1. orthorhombic Hf₃SeS [Cmcm]: r2SCAN+rVV10 volume 20.0 Å^3/atom
2. Cu3Au-type Ni₃Mn, -1% axial strain in the [110] direction: LDA net magnetic moment μ 1.21 Bohr magnetons per atom; vs observed: unstrained Ni3Mn (Cu3Au type, Pm-3m): saturation moment per atom 1.1 μB (0 K, ordered)
3. trigonal titanium niobium carbide (Ti₂Nb₄C₃) [P3̄m1]: BLYP (remark: doubtful: it includes the strain energy of another functional's geometry) E_form -0.58 eV per atom
4. tetragonal calcium gold silicide (CaAuSi₃) [I4mm]: PBEsol bulk modulus K 96 GPa
5. NaAgS [P63/mmc]: vdW-DF3-opt2 lowest optical phonon frequency at Γ (imaginary shown as negative) 32.74 cm⁻¹
6. Mg2AuIn [Cmmm]: LDA volume 18.9 Å^3/atom
7. tetragonal barium copper gold oxide (Ba₂CuAuO₄) [P4/mmm]: PBEsol (remark: doubtful) net magnetic moment μ 0.06 Bohr magnetons per atom
8. TiBiS2 [P-6m2]: PET-OMat-S (machine-learned potential) C44 15.22 GPa, isotropic Poisson ratio (VRH) 0.324, speed of sound (longitudinal, polycrystalline) 4.191 km s⁻¹, transverse wave speed cT in a polycrystalline solid 2.138 km s⁻¹, elastic Debye temperature θD 254.6 K
9. monoclinic Pb₂Se₃S [Pm]: SG4 mh* (harmonic average over directions) 0.405 m_0, max. Γ phonon freq. (computed cell) 359.5 cm⁻¹
10. monoclinic sodium silver gold selenide (NaAgAu₂Se₂) [C2/m]: PBEsol transverse wave speed cT in a polycrystalline solid 1.023 km s⁻¹, elastic Debye temperature θD 116.5 K
11. tetragonal zirconium lead oxide (ZrPbO₄) [I4̄m2]: AK13 calculated energy gap 2.04 eV
12. orthorhombic molybdenum tungsten nitride (MoWN₄) [Pmm2]: r2SCAN relative permittivity εr (electronic contribution, averaged over directions) 14.00, directionally averaged long-wavelength refractive index 3.742